First-principles data

[r2SCAN] extra Zn atom at an interstitial site near the amorphous Al2O3/amorphous InGa3Zn2O8 interface, 1.6 Å into the amorphous Al2O3 from interface 2, bonded to 4 O at charge +2 (remark: one site in one model; shallow levels aren't counted): lowest-formation-energy charge state across the whole amorphous InGa3Zn2O8 band gap = 2 e